Calculated properties

Task: estimate the r2SCAN+U result for Mg3Cr2Si3O12 (space group Ia-3d).
Answer: EFG tensor eigenvalue V_zz for Mg -0.97 ×10²¹ V/m², asymmetry parameter of the electric field gradient at Mg 0.28, abs(C_Q) for Mg 4.65 MHz, highest ν_NQR(Mg) 1.38 MHz, EFG tensor eigenvalue V_zz for Cr -0.014 ×10²¹ V/m² and asymmetry parameter of the electric field gradient at Cr 0.00